AlB3N4 (space group P-43m, No. 215), Ge_B defect, 1/12 substitution; rVV10 (remark: doubtful: it includes the strain energy of another functional's geometry); substitution energy: 5.3 eV
Au12Ge (space group Im-3, No. 204), Ga_Au defect, 1/24 substitution; WC (remark: doubtful: it includes the strain energy of another functional's geometry); substitution energy: -0.7 eV
Ti3Hf2C2N3 (space group R-3m), W substituting for Hf, 1 in 8; PET-OMat-S (machine-learned potential); substitution energy: 2.6 eV
CsCO3 (space group R-3c, No. 167), (11-20) facet, 5.9 Å thin film; BEEF-vdW (remark: doubtful: it includes the strain energy of another functional's geometry); surface energy γ: 0.2 J/m2
AuPdO2 (space group P6_3/mmc, No. 194); HSE06; density of states N(E) averaged over approximately EF ± 0.4 eV: 0.429 states/eV per atom
RbCaCl3 (rubidium calcium chloride) (space group I4/mcm, No. 140), (100) facet, 3.7 Å thin film; HSE06; E_vac − E_VBM: 7.6 eV
Mo6TaTi2 (space group C2/m, No. 12), Va_Mo^{×} defect (14-fold site), 27-atom host supercell; HSE06; density of states N(E) averaged over approximately EF ± 0.4 eV: 0.755 states/eV per atom
Co4IrPtCu4Al6 (space group Fmm2); LDA; density of states N(E) averaged over approximately EF ± 0.4 eV: 0.540 states/eV per atom
NaTaN2 (space group I-42d); r²SCAN+D3(BJ)-ATM; E_form: -1.1 eV per atom
AlTaTiC (space group P-6m2, No. 187), S_C defect, 1/8 substitution; r²SCAN+SOC (remark: doubtful: it includes the strain energy of another functional's geometry); substitution energy: 1.3 eV
InCuY4 (space group P2_1/m, No. 11), (001) facet, 8.4 Å thin film; PBEsol; E_vac − EF: 3.8 eV
Al3Ni2Nb (space group P4/mmm, No. 123); HSE06; density of states N(E) averaged over approximately EF ± 0.4 eV: 0.268 states/eV per atom
Al4CuNi2 (space group R3m, No. 160), (11-20) facet, 6.9 Å thin film; vdW-DF2 (remark: doubtful: it includes the strain energy of another functional's geometry); surface energy γ: 0.9 J/m2
Y4AsSe3 (space group Pm-3m), P substituting for Se, 1 in 12; r2SCAN; density of states N(E) averaged over approximately EF ± 0.4 eV: 0.407 states/eV per atom
MnTi2S6 (space group C2/m, No. 12); rVV10; net magnetization: 0.3 μ_B/atom
VMnInF6 (space group P312, No. 149), (11-20) facet, 8.2 Å thin film; r²SCAN+rVV10 (remark: doubtful: it includes the strain energy of another functional's geometry); surface energy γ: 0.4 J/m2
Pt2Mo (space group Immm, No. 71), (100) facet, 9.6 Å thin film; PET-MAD-S 1.6 (machine-learned potential); surface energy γ: 2.6 J/m2
Mo3Nb2Ti (space group P4/mmm, No. 123); r²SCAN+SOC (remark: doubtful: it includes the strain energy of another functional's geometry); E_form: -0.1 eV per atom
Al5Mn3 (space group P4/mmm, No. 123); PBEsol+DMFT; largest screened d-shell local moment in the paramagnetic phase: 1.396 μ_B; largest instantaneous d-shell magnetic moment: 2.272 μ_B; mass enhancement m*/m: 2.522
ordered AlP0.8Sb0.2 (space group I-4, No. 82); rev-vdW-DF2 (remark: doubtful: it includes the strain energy of another functional's geometry); E_form: -0.5 eV per atom
Bi2SiO5 (bismuth metasilicate) (space group Cmc2_1, No. 36), Sb_Si defect, 1/4 substitution; GW (G0W0@HSE06); theoretical HOMO-LUMO energy gap ΔEHL: 2.019 eV
Ga13CN (space group R3m, No. 160); LDA; theoretical energy band gap: 0.0 eV
Y4SiPTe2 (space group P2/m, No. 10); r2SCAN; density of states N(E) averaged over approximately EF ± 0.4 eV: 0.272 states/eV per atom; polycrystalline shear modulus in the Voigt-Reuss-Hill approximation: 46.82 GPa; modulus of elasticity (Hill average): 115.0 GPa; Poisson's ratio from the Hill-averaged bulk and shear moduli: 0.229; aggregate compressional wave velocity VP: 5.058 km/s; polycrystalline transverse sound velocity: 3.000 km/s
half-Heusler PtTiGe (space group F-43m, No. 216), Y_Pt defect, 1/8 substitution; PBEsol+DMFT; largest screened d-shell local moment in the paramagnetic phase: 0.107 μ_B; largest instantaneous d-shell magnetic moment: 1.563 μ_B